Simulation summary

Within HSE06 on r2SCAN geometries, an O atom (neighbours Ga at 1.87 Å (which has 4 O), Zn at 2.03 Å (4 O), In at 2.19 Å (4 O); 2.61 Å from the defect) at interstitial H (charge -1; as H on metal; nearest metals Ga at 1.6 Å, In at 1.9 Å, Ga at 2.9 Å, In at 3.3 Å and Ga at 3.4 Å) in amorphous In-Ga-Zn oxide (In:Ga:Zn = 2:3:1) (remark: such values missed their lab check; a learned potential made the glass; usually not the lowest form at this charge; includes a lasting rearrangement of the glass) is found to have a ¹⁷O C_Q of 6.23 MHz and an asymmetry parameter η of the electric field gradient tensor of 0.23.

Within DFT-LDA, rutile TiO2 with 1 Pb for Ti and 2 F for O in 16 formula units (lowest arrangement found, stress-free, space group C2, the ideal rutile cell's axes a ≤ b, single domain at 0 K and fixed strain) (remark: the same calculation in r2SCAN+rVV10 missed its lab check; the rutile cell can't hold a distortion that may lower it; the gap is narrow, which makes responses unsure; undoped rutile TiO2 comes out much too soft) is found to have a smallest principal component of the static permittivity tensor of 88.8, a middle principal value of the diagonalised static permittivity tensor of 151 and a largest eigenvalue of the static dielectric tensor of 213.

the reaction acac* → CH3C(CH)O* + CH3CO* on Al/Cu-terminated η2-CuAl(001) (axes b < c < a) (acac: acetylacetonate) was studied in rev-vdW-DF2, where its carbon–carbon distance in the transition structure (bond being broken) equals 2.10 Å, its magnitude of the TS imaginary frequency with the slab atoms held fixed equals 240 cm^-1, its net atomic Bader charges summed over the adsorbate in the transition state equals -2.41 e and its ZPE difference between transition state and initial state equals -0.07 eV.

TiO2:P (rutile, 4 P_Ti and 1 V_Ti in 16 formula units) (lowest in energy of the arrangements tried, relaxed to σij = 0, P1 space group, indexed on the ideal rutile cell with a ≤ b) was studied in DFT (PBEsol) (remark: not checked against measurements; the rutile cell can't hold a distortion that may lower it), where its unit cell parameter a equals 4.734 Å, its cell length b equals 4.968 Å, its unit cell parameter c equals 2.882 Å, its volume per f.u. equals 33.62 Å³ and its largest cell-angle deviation Δθ_max from 90° equals 6.8 degrees.

the splitting in aqueous solution, by the F⁻ anion with the NH4⁺ cation, of the Si–N bond in the Si(NHSiH3)2(NH2)-NHSiH3 cluster used to model silicon nitride (reactants plus 3 explicit H2O, preformed etchant complex conc. 1 M, associative mechanism) was studied in ωB97M-V/SMD//B3LYP-D4 (remark: this method missed its lab check; the change with temperature is unreliable; probably overstates the barrier, as another protonated group would leave first; ωB97M-V's Si-N barriers are far below those from measured etch rates), where its activation free energy at 80 °C (largest rise from the reactants or any earlier minimum) equals 58.8 kJ/mol and its common logarithm of the transition-state theory (TST) rate per bond per second with 1 molar pre-associated etchant at 80 °C equals 4.2.

SiH2Cl adsorbed on Si-terminated CoSi2(111) precovered with 3.4 (EtCp) per nm² (slab area 1.49 × 10⁻¹⁴ cm² per cell) was studied in r2SCAN+rVV10//rev-vdW-DF2 (remark: the same calculation in rev-vdW-DF2 missed its lab check on clean surfaces; the layer has a lower arrangement that the search missed), where its ΔE_form with SiH4, HCl and H2 gases as the energy reference equals -1.03 eV.

Within DFT (r2SCAN), a Mg substitutional on Mo in orthorhombic Mo2C (Pbcn) (chemical potentials bounded by the elemental phases or spontaneous vacancy formation, competing compounds not considered) (remark: not checked against measurements) is found to have a defect formation energy of dissolved Mg, Mo-rich chemical potentials, bulk Mg reference of 0.58 eV and a defect formation energy of dissolved Mg, C-rich chemical potentials, bulk Mg reference of 0.32 eV.

Within PBEsol ΔSCF on HSE06 geometries, an N atom (bonded to 2 Al at 1.89 to 1.90 Å and 2 Ga at 1.96 to 1.97 Å; 3.2 Å from the defect's centre; 4.1 Å into the Al0.25Ga0.75N from the interface at the Ga face (0001) of Al0.25Ga0.75N) at an N vacancy (charge 0; spin moment 1 μB; 4.0 Å into the Al0.25Ga0.75N from the interface at the Ga face (0001) of Al0.25Ga0.75N) in a stack of (0001) Al0.25Ga0.75N capped with Al2O3 (remark: atoms' shifts narrowly missed their lab check; one small model of the interface; the glass has partly ordered) is found to have an initial-state contribution to the N 1s core-level shift relative to the same atom without the defect of 0.00 eV and a final-state contribution to the N 1s core-level shift relative to the same atom without the defect of -0.20 eV.

Within optB86b-vdW on r2SCAN geometries, Cd migration by the vacancy mechanism in Ta2AlC (P63/mmc) (on Al's site, paired with a vacancy of Al) (remark: not checked against measurements) is found to have a binding energy of the solute–vacancy pair (positive values mean binding) of -0.03 eV.

Within PBE0-D3(BJ)//ωB97X-D3(BJ), the reactant complex of the gas-phase insertion SiH3N(CH3)2 + GeH2 → CH3N(CH3)SiH2GeH3 (singlet) (remark: not checked against measurements) is found to have a ΔH(298 K) relative to separated reactants of -109.9 kJ/mol.

A vacancy on the O sublattice next to a Ga substitutional on Al in α-Al2O3 (R-3c) (spin-polarized, total moment 0 μB at charge state 0 and 1 μB at charge state -1) was studied in DFT (r2SCAN), where its offset ΔQ of the potential energy curve minima for charge states 0 and -1 equals 2.75 amu^½ Å and its max. atomic displacement, 0/-1 equals 0.25 Å.

Within HISS, Ba on Zr's site in monoclinic ZrO2 (P21/c) (net spin 2 μB at charge +2 and 1 μB at charge +1) (remark: the same atoms are lower as another defect; the host itself traps this carrier about as well; this method missed its lab check) is found to have a double donor level (2+/1+) above Ev of 1.05 eV and a double donor level (2+/1+) below Ec of 5.08 eV.

Within r2SCAN+rVV10, the band of the bend of OH bonded to Ga and Hf (mixed with the rock of CH3 bonded to C; the higher in wavenumber of 2 such; one mode per cell) at the reacting site after the step O-H* + GaEt3 → O-GaEt2* + C2H6 on hydroxylated monoclinic HfO2(-111), with 2.3 terminal OH and 2.3 bridging OH per nm² (1.3 nm² cell) (remark: such values missed their lab check in r2SCAN+rVV10; the product may have lower forms) is found to have a vibrational frequency in the harmonic approximation of 952 cm^-1 and a harmonic wavenumber ν̃ of the deuterated analogue (D instead of H) of 709 cm^-1.

Within rev-vdW-DF2, CH3CHCH2 adsorbed on silicon-terminated IrSi(011) (lattice axes b < a < c) with a precoverage of 15.3 Si per nm² (slab area 1.57 × 10⁻¹⁴ cm² per cell) (remark: this method missed its lab check on clean surfaces; the surface itself rearranges; the layer is metastable) is found to have a surface binding energy of the adsorbate, Eb (negative if bound) of -1.79 eV and an adsorption energy penalty vs. the clean surface (positive = weaker binding) of -0.63 eV.

Within r2SCAN on HSE06 geometries, an Os substitutional on Si in β-Si3N4 (P6_3/m) (charge -1, spin 1/2, about Cs symmetry, nucleus: N with 3 Si at 1.72 to 1.75 Å, 4.55 Å from the atom with the most spin, mean of 2 alike) (remark: in a test radical the isotropic part was over 25% off the all-electron value) is found to have a ¹⁴N isotropic hyperfine coupling constant of 4.64 MHz and an axial part b of the ¹⁴N hyperfine interaction (A∥ = a_iso + 2b) of 0.53 MHz.

nitrogen vacancy near the Si4O5N2/Si(001) interface (3-coordinated site (all Si) in amorphous Si4O5N2, 1.7 Å away from interface 1) was studied in DFT (r2SCAN) (remark: one site in one model; the carrier is trapped on other atoms nearby; its rebonding leaves an atom further out short of a bond; not converged with the cell's size; the same calculation in HSE06 missed its lab check), where its defect level (0/-1) above EV of silicon equals 0.57 eV.